Computed values

HSE gives the (010) surface of IrSbAs [P21/c] (9.5 Å film) a computed VBM–CBM gap of 0.00 eV. Experimentally, bulk IrSbAs (phase not stated) has a band gap of 0.4 eV (ceramic, thermal gap, approximate, from data up to 800 K, resistivity vs temperature).